Computed values

a-InGaZnO4 model prepared by cooling at 3 K/ps, O atom (bonded to 1 In, 1 Ga and 1 Zn at 1.81 to 2.05 Å), defect-free, quenched sample 3 / HSE06 on r2SCAN geometries (remark: such values missed their lab check; a learned potential made the glass) / ¹⁷O NMR quadrupolar coupling parameter C_Q: 5.82 MHz